DFT results

* Cd4SeS2Te in Cm: r2SCAN+D3(BJ)-ATM enthalpy of formation -0.71 eV atom⁻¹
* Y$_2$Rh$_3$Ge in R-3m: optB88-vdW enthalpy of formation -0.90 eV atom⁻¹
* Ca$_3$Al$_2$Se$_6$ in R3: HSE06 enthalpy of formation -1.50 eV atom⁻¹
* PbSnSSe in P2/m: optB88-vdW enthalpy of formation -0.60 eV atom⁻¹
* Sr$_2$SbSnBi in P2$_1$/m: PET-MAD-S 1.6 (machine-learned potential) enthalpy of formation -0.76 eV atom⁻¹
* KGaAsH in P3m1: PET-OMAD-S (machine-learned potential) enthalpy of formation -0.40 eV atom⁻¹
* RbNaZnS2 in C2/c: r²SCAN enthalpy of formation -1.23 eV atom⁻¹
* Al$_2$SeS in P2/m: rVV10 enthalpy of formation -0.86 eV atom⁻¹
* Y3ScO in Pm-3m: r²SCAN enthalpy of formation -1.22 eV atom⁻¹
* MgHfIrAl in F-43m: RPA@r2SCAN enthalpy of formation -0.53 eV atom⁻¹
* Cd2Zn5Te7 in R3m: r2SCAN+D3(BJ)-ATM (remark: doubtful: it includes the strain energy of another functional's geometry) enthalpy of formation -0.52 eV atom⁻¹
* K$_2$CuIrH$_6$ in P-3m1: HSE06 enthalpy of formation -0.38 eV atom⁻¹
* BaLaHf$_2$O$_6$ in P4/mmm: optPBE-vdW enthalpy of formation -3.55 eV atom⁻¹
* NbRh2Cu in P4/mmm: PBEsol enthalpy of formation -0.39 eV atom⁻¹
* SrMgGaAl2 in Imm2: PBEsol enthalpy of formation -0.30 eV atom⁻¹
* TiTaAgC in R3m: r²SCAN enthalpy of formation -0.45 eV atom⁻¹